DFT results

r²SCAN run on KOCN [R3m] finished: mean Bader basin volume V_Bader of K = 20.9 Å³, mean Bader basin volume V_Bader of C = 7.4 Å³, mean Bader basin volume V_Bader of O = 20.3 Å³, mean Bader basin volume V_Bader of N = 24.5 Å³